Calculated properties

According to DFT-HSE06, a neutral Pt vacancy (VPt) in intermetallic Pt2Pd5 (C2/m, no. 12) (28-atom cell, Pd-rich growth conditions) (remark: doubtful: it includes the strain energy of another functional's geometry) has a formation energy of 1.22 eV.
According to r²SCAN+rVV10, Mn substituting for Mg in MgCu2Zn4 (I4/mmm) (1 in 4) has an electronic density of states near the Fermi level (within about 0.4 eV) of 0.276 states/eV per atom, a degree of spin polarisation around EF of -2.20 %, a net magnetic moment of the simulation cell (spin only) of 3.636 μ_B and a max. atomic spin moment ms of 4.015 μ_B.
According to DFT-HSE06, Tl5Te2Br (I4/mcm, no. 140) has a theoretical largest Eg near the Fermi energy of 0.533 eV and a theoretical HOMO-LUMO energy gap ΔEHL of 0.533 eV.
At the PET-OMAD-S (machine-learned potential) level, scandium copper germanide (ScCuGe) (P-62m, no. 189) shows a volume of 15.7 A^3/atom.
At the MVS level, Sn2Ge3STe4 (Cm, no. 8) shows a median optical excitation energy of 1.864 eV.
According to DFT-r2SCAN, the (110) surface of TiFeCuAl (F-43m) (12.4 Å film) (remark: doubtful: it includes the strain energy of another functional's geometry) has a specific surface energy of 2.06 J/m2.
At the LDA (VWN) level, a sheet of Ge2PtSe2Te2 (C2/m) (3 layers) shows a theoretical smallest direct gap of 0.262 eV.
According to DFT-HSE06, CdZn3S3Te (Cm, no. 8) (remark: doubtful) has a harmonic average of the effective mass of holes over crystal directions of 0.452 m_e.
According to DFT (LDA), a (100)-oriented CaNiAsN surface (P4/nmm, no. 129) (3.7-Å-thick slab) has a CBM depth below vacuum of 3.15 eV.
According to DFT-r2SCAN, a (110)-oriented intermetallic PdHg surface (P213, no. 198) (11.0-Å-thick slab) has an electronic density of states near the Fermi level (within about 0.2 eV) of 0.330 states/eV per atom.
According to DFT (LDA), a sheet of GeTe has an ionisation energy of 5.31 eV.
At the HSE12s level, a (0001)-oriented intermetallic Ir3Cu2 surface (R-3m, no. 166) (10.7-Å-thick slab) shows a work function φ of 6.12 eV.
At the DFT-HSE06 level, a neutral Pt vacancy (VPt) in intermetallic Sr2PtPd3 (R-3m, no. 166) (relative to the pure elements, supercell of 24 atoms) (remark: doubtful: it includes the strain energy of another functional's geometry) shows a formation energy of 2.31 eV.
According to SevenNet-0 (machine-learned potential), intermetallic AuAg2Sn4 (C2/m, no. 12) (remark: doubtful: it relaxed to a cell whose proportions differ from the given one's by over 8%) has a bulk modulus of 61 GPa.
At the DFT-PBEsol level, a (001)-oriented Ta4InSe4S4 surface (F-43m, no. 216) (5.2-Å-thick slab) shows an electronic density of states near the Fermi level (within about 0.2 eV) of 0.787 states/eV per atom.
At the DFT-HSE06 level, a (11-20) slab of titanium gold indium carbide (Ti4AuInC2) (P-6m2, no. 187) (6.1-Å-thick slab) shows a theoretical bandgap energy of 0.00 eV.
At the HISS level, a substitutional P impurity at the S site (PS) (next to 3 Sn) in WSn3S4Se4 (R3m, no. 160) (1 in every 8 substituted) (remark: doubtful: the average over energy may be far from the value at the Fermi level itself, and can even change the other way) shows an electronic density of states near the Fermi level (within about 0.4 eV) of 0.345 states/eV per atom.
According to PET-MAD-S 1.6 (machine-learned potential), Sc8SnGe3N2 (Amm2, no. 38) has a volume of 18.7 A^3/atom.
At the r²SCAN+rVV10 level, a two-dimensional crystal of cobalt(III) chloride (CoCl3) (P-31m, no. 162) (1-layer) shows a theoretical smallest direct gap of 1.867 eV.
At the DD-RSH-CAM level, MgS (F-43m) shows a theoretical largest Eg near the Fermi energy of 5.580 eV and a theoretical HOMO-LUMO energy gap ΔEHL of 5.580 eV.
According to r²SCAN+D3(BJ), V2CS2 (P-3m1, no. 164) has a volume of 13.4 A^3/atom.
At the DFT-HSE06 level, a (11-20) slab of sodium hydrosulfide (NaHS) (R3m, no. 160) (15.5-Å-thick slab) shows an ionisation energy of 6.11 eV.
According to r²SCAN+D3(BJ), Cl substituting for S (site 1 of 5) in Sn3Pt2S10 (C2/m) (1 in 30) has a theoretical largest Eg near the Fermi energy of 1.427 eV and a theoretical HOMO-LUMO energy gap ΔEHL of 0.000 eV.
According to DFT-PBEsol, a (001) surface slab of intermetallic ZrAgAl (film thickness ~11 Å, plane indexed on the ordered lattice, Hg replacing the outermost Ag atoms) has a work function φ of 4.35 eV.
At the DFT-r2SCAN level, the (110) surface of Fe3PtPd2 (Pmmm) (4.3 Å film) shows a theoretical bandgap energy of 0.00 eV.
At the PBEsol+DMFT level, potassium hafnium titanium sulfide (K4HfTi3S8) (R-3m, no. 166) shows a largest persistent d-electron local moment in the paramagnet of 0.704 μ_B, a max. d-shell μ_inst of 1.609 μ_B and a QP mass enhancement of 1.756.
According to DFT (LDA), a two-dimensional crystal of platinum ditelluride (PtTe2) (P63mc, no. 186) (1-layer) (remark: doubtful: it includes the strain energy of another functional's geometry) has a ΔEf of -0.28 eV/atom.
According to DFT-PBEsol, a (001) slab of titanium vanadium silicide (TiVSi4) (C2/m, no. 12) (14.2-Å-thick slab) has a specific surface energy of 1.49 J/m2.
According to r²SCAN+D3(BJ), ScInO (R-3m) has a ΔEf of -2.26 eV/atom.
At the DFT-r2SCAN level, a substitutional Cl impurity at the S site (ClS) in a sheet of Mg2Ga2S2Se3 (12.5% Cl doping) (remark: doubtful: the k-mesh, or the interpolation on it, may be too coarse) shows a work function φ of 3.74 eV.
According to r²SCAN+rVV10, a substitutional Pb impurity at the Si site (PbSi) (site 2 of 2) in silicon diselenide (SiSe2) (P21/c, no. 14) (1 in every 8 substituted) has a substitution energy of 1.35 eV.
According to DFT-r2SCAN, a (110)-oriented intermetallic NbRh2Al3 surface (P4/mmm, no. 123) (4.2-Å-thick slab) has a theoretical bandgap energy of 0.00 eV.